| Formula | Symmetry | Theory | Intermediate-to-minimum plasma frequency ratio |
|---|---|---|---|
| KYNi3As3O | P4/nmm | DFT (PBEsol) | 13.1 |
| NaLaNi3As3O | P4/nmm | r2SCAN meta-GGA | 15.5 |
| Hf5H3 | R-3m | r2SCAN meta-GGA | 5.9 |
| Cs2Cd6As5 | R3m | r2SCAN meta-GGA | 6.1 |
| Li3Y2IrI4 | R-3m | r²SCAN+rVV10 | 4.7 |
| Li3Ba4Ge3As2 | Pmm2 | r2SCAN meta-GGA | 6.3 |
| Ba2Ga2Se | R-3m | r²SCAN+rVV10 | 8.5 |